bare TiN(100) versus amorphous SiO2 with 4.1 OH per nm², initial uptake of tricarbonyl(trimethylenemethane)ruthenium after the inhibitor benzenethiol (100 Pa; a layer with a one-molecule gap in each cell wherever it stays), precursor at 10 Pa by transition-state theory on optB88-vdW//r2SCAN+rVV10 (no better than guessing on published processes) (remark: r2SCAN+rVV10 missed its lab check on sticking probabilities; first steps on ideal surfaces, not a film's selectivity; one patch of a glass that a learned potential made; the reference surface relaxed to a lower form; the slab has a lower form; this approach missed its lab check on selectivity; uptake on TiN(100) is rough) → log₁₀ of the uptake-rate ratio of TiN(100) to SiO2 at 150 °C -5.3